DFT results

1. SiP, atomically thin sheet: vdW-DF3-opt1 ionization potential (IP) 6.17 eV
2. La$_2$RbCsO$_4$ (P$\bar{6}$m2): N12 directional harmonic mean hole mass ⟨1/m$_h$*⟩⁻¹ 1.742 m₀